When Ga₄PdNiY₂ [#38] is calculated with r²SCAN, the free-carrier plasma energy without interband screening is 3.98 eV, the minimum unscreened ħω_p over polarizations is 3.32 eV, the ħω of the lowest plasmon is 14.09 eV, the negative of the ratio of the real to the imaginary part of the permittivity at 633 nm is 0.09, the αs (opaque sample) is 44 % and the T_lum (film thickness 10 nm) is 25 %.
When Li4MnFe3O8 [C2/m] is calculated with r2SCAN+U shifted to the HSE06 gap, the refractive index at 589 nm for light polarized at 7° to a is 2.02, the n(589 nm) nearly ⊥ ab is 2.36 and the refractive index for 589 nm light polarised parallel to the b-axis is 2.45.
We ran r²SCAN on Ga₄Zn₂Ag₅ [#12] and found that its spectral width of the indefinite-permittivity range is 0.00 eV and its mean interband ε″ (800–2500 nm) is 63.
We ran r2SCAN+rVV10 shifted to the HSE06 gap on Pb₃GeBr₈ [#166] and found that its n(E ⊥ c) at 589 nm is 2.39 and its index of refraction along c at a wavelength of 589 nm is 2.31.